DFT results

When a vanadium dopant on an Al site in sapphire (Al₂O₃) (spin magnetic moments of 2 and 3 μB in charge states 0 and -1, respectively) is calculated with DD-r²SCAN (remark: such values missed their lab check), the Eem^vert (e⁻ capture, initial q = 0) is 3.01 eV, the Franck-Condon photoionization energy for electron release from charge -1 is 5.47 eV, the vertical PL energy, valence band hole captured by the defect at q = -1 is 4.68 eV and the E_opt (vertical), hole photoionization to the valence band from charge 0 is 7.14 eV.

When a Ca dopant on a Sn site in rutile SnO₂ (M_tot = 2 μ_B at q = +2, M_tot = 3 μ_B at q = +1, metastable state at q = +2) is calculated with DFT-HSE06 (remark: may be a broken-symmetry spin state; the spin is unsure; one charge would lose its carrier to a band; such energies were too low in their lab check), the Eem^vert (e⁻ capture, initial q = +2) is 1.80 eV and the E_opt (vertical), hole photoionization to the valence band from charge +2 is 1.06 eV.